{"compound": "ZrNbSi", "space_group": "Pnma", "system": "(112) surface", "method": "DFT (r2SCAN)", "workfunction [eV]": 3.9}
{"compound": "Co2Rh", "space_group": "Pnma", "system": "(103) surface", "method": "DFT (r2SCAN)", "workfunction [eV]": 4.7}
{"compound": "tetragonal GdCo", "space_group": "I41/amd", "system": "(105) face", "method": "DFT (r2SCAN)", "workfunction [eV]": 3.3}
{"compound": "Mo2O3", "space_group": "P21/m", "system": "(10-2) surface", "method": "DFT (r2SCAN)", "workfunction [eV]": 5.4}
{"compound": "orthorhombic LaCo4Ru", "space_group": "Cmmm", "system": "(100) face", "method": "DFT (PBEsol)", "workfunction [eV]": 3.9}
{"compound": "Sr2NiPd3", "space_group": "R-3m", "system": "(01-12) surface, no spin", "method": "DFT (r2SCAN)", "workfunction [eV]": 3.0}
{"compound": "hexagonal Ni4Sb3Te2", "space_group": "P63/mmc", "system": "(0001) face, non-spin-polarized", "method": "DFT (r2SCAN)", "workfunction [eV]": 4.7}
{"compound": "Ti8AlC4", "space_group": "I4/m", "system": "(110) surface", "method": "DFT (r2SCAN)", "workfunction [eV]": 3.4}
{"compound": "orthorhombic FeCoB", "space_group": "Fmmm", "system": "(001) face", "method": "DFT (PBEsol)", "workfunction [eV]": 5.3}
{"compound": "CoRhAs", "space_group": "Pnma", "system": "(100) surface", "method": "DFT (r2SCAN)", "workfunction [eV]": 4.5}
{"compound": "tetragonal CaMn4C4", "space_group": "I4/m", "system": "(130) face", "method": "DFT (r2SCAN)", "workfunction [eV]": 3.4}
{"compound": "cubic Cs2SbBr6", "space_group": "Fm-3m", "system": "(331) face", "method": "DFT (r2SCAN)", "workfunction [eV]": 5.6}
{"compound": "Zr2Os3Zn", "space_group": "P63/mmc", "system": "(11-20) surface", "method": "DFT (r2SCAN)", "workfunction [eV]": 4.3}
{"compound": "Nb6WBi", "space_group": "Pm-3", "system": "(201) surface", "method": "DFT (r2SCAN)", "workfunction [eV]": 4.0}
{"compound": "TlNiO3", "space_group": "Pnma", "system": "(001) surface", "method": "DFT (r2SCAN)", "workfunction [eV]": 6.1}
{"compound": "Ti4Mn2InAl", "space_group": "P-4m2", "system": "(113) surface", "method": "DFT (r2SCAN)", "workfunction [eV]": 4.0}